DFT results

With PBEsol on HSE06 geometries, we obtain for Tc on Al's site in alpha-Al2O3 [R-3c] (charge +2, spin 1, about C1 symmetry, nucleus: Al with 6 O at 1.84 to 1.96 Å, 3.32 Å from the atom with the most spin) a ²⁷Al nuclear quadrupole coupling constant (NQCC) of -2.10 MHz and a site spin magnetisation (Voronoi-cell integration) of 0.007 electrons.

Calculations on an unsupported (001) film with a thickness of 1.43 nm, made of Ru2Al3 [No. 139] (10-atomic-layer slab, both surfaces Al-terminated, unrelaxed spacing of 1.26 Å to the subsurface Ru layer, T = 300 K, transport along [010]) with DFT-r2SCAN (remark: not checked against measurements) yield a Sharvin conductance per unit width of 9.09 G₀/nm, a Sharvin conductance per unit area of 0.493 ×10¹⁵ S/m², a conductance per unit cross section relative to bulk in the ballistic limit of 1.01 and a bulk-normalized conductivity (CRTA, same τ as bulk) of 1.10.

Calculations on an O atom (bonded to 3 Ga; 3.05 Å from the defect) at an O vacancy holding one H (charge +1; as H on metal; the missing O was bonded to 4 Ga; nearest metals Ga at 1.9 Å, Ga at 2.2 Å, Ga at 2.3 Å, Ga at 2.5 Å and Ga at 3.3 Å) in amorphous In-Ga mixed oxide with a molar In-to-Ga ratio of 1:5 with DFT-r2SCAN (remark: such values missed their lab check; a learned potential made the glass; the sign means little, as η is near 1) yield a ¹⁷O C_Q of -5.04 MHz and an EFG asymmetry parameter η of 0.91.

Calculations on one He atom in amorphous phase of LaAlO3 with r²SCAN on r²SCAN+rVV10 geometries (remark: not checked against measurements; a learned potential made the glass; in some cells a lower site may be missing) yield a ΔE_sol (free gas → lowest-energy site, negative if exothermic, median over 5 cells) of 0.23 eV.

With DD-PBE0 on HSE06 geometries, we obtain for C on O's site next to La on Hf's site in monoclinic HfO2 [P21/c] (charge 0, spin 1/2, on the O site with 4 Hf at a mean 2.20 Å, about C1 symmetry, nucleus: La with 6 O at 2.24 to 2.45 Å and 1 C at 2.56 Å, part of the defect, 2.56 Å from the atom with the most spin) (remark: the isotropic part lacks core polarization) an isotropic HFCC for lanthanum-139 of 4.46 MHz and an anisotropic ¹³⁹La hyperfine coupling constant b (A∥ = a + 2b) of 18.8 MHz.

With HSE06 + transition-state theory with r²SCAN prefactors, we obtain for V_O in amorphous In-Zn-O (In:Zn = 1:3 at. ratio) (mean value over samples) (remark: a learned potential made the glass; not checked against measurements) a lg(D / cm² s⁻¹) at 100 °C, Fermi level at EC, with trapping at charge 0 of -19.5, a lg(D / cm² s⁻¹) at 200 °C, Fermi level at EC, with trapping at charge 0 of -15.6, a lg(D / cm² s⁻¹) at 300 °C, Fermi level at EC, with trapping at charge 0 of -13.1 and a lg(D / cm² s⁻¹) at 400 °C, Fermi level at EC, with trapping at charge 0 of -11.4.

With HSE06-D3(BJ) on r²SCAN+rVV10 geometries, we obtain for one O atom on defective freestanding ML 1H-MoS2 (single S vacancy in the top plane) (final site for approach from above) a calculated gap between the highest occupied and lowest unoccupied states at Γ for a sheet supercell of 80 atoms of 2.12 eV.

With HSE06 on r²SCAN+rVV10 geometries, we obtain for orthorhombic antipolar ZrO2 (space group No. 61, Pbca) containing zinc on 3.12% of its cation sites and charge-balancing oxygen vacancies on 1.56% of its O sites (coherent with the (111) plane of the polar phase at 0% biaxial strain, in its own most stable orientation, one SQS supercell (Zr31ZnO63)) (remark: not checked against measurements) a calculated VBM–CBM gap (counting any defect levels) of 5.10 eV.